Within r²SCAN+rVV10 on rescaled r²SCAN geometries, N trapped at a vacancy of Si in palladium silicide (Pd2Si) (P-62m) (the lowest of the inequivalent Si sites, N next to 1 Si and 3 Pd, host Si displaced off the lattice sites, including the vacancy's formation, N taken from N2 gas, removed Si referred to the pure element) (remark: not checked against measurements; the whole cell distorts, so it may depend much on the cell's size) is found to have a solution energy (without zero-point energy) of 3.73 eV and a solution energy (with zero-point energy from r2SCAN) of 3.73 eV.